First-principles data

Crystal  Symmetry  Functional  Result
ZnLiKS2  I-4m2  DFT-r2SCAN  atomic volume 21 Å³ per atom
SnAuTe  P2_13  r2SCAN+rVV10  closest Au–Sn contact distance 2.76 Å; closest Au–Te contact distance 2.86 Å
AgCu4Sr2As3  P-4m2  DFT-r2SCAN  copper 3d occupation number per atom 9.8; occupied Cu 3d band center relative to the Fermi level -3.07 eV; silver 4d occupation number per atom 9.9; occupied Ag 4d band center relative to the Fermi level -5.44 eV; arsenic 4s occupation number per atom 1.7; occupied As 4s band center relative to the Fermi level -11.36 eV
NiCo2Ge  P4/mmm  DFT-r2SCAN  ⟨V_Bader⟩(Co) 10.7 Å^3; ⟨V_Bader⟩(Ni) 11.2 Å^3; ⟨V_Bader⟩(Ge) 12.9 Å^3